Computed values

r²SCAN+rVV10 shifted to the HSE06 gap predicts that tetragonal Ag$_{2}$AlSbTe$_{4}$ in No. 82 has a n$_{⊥c}$ (λ = 589 nm) of 3.11 and an index of refraction for c-polarized light (589 nm) of 3.89.
r2SCAN meta-GGA predicts that monoclinic Sr$_{3}$Pt$_{2}$Ge$_{4}$ in No. 12 has an electronic DOS at the Fermi energy of 0.39 per eV per atom.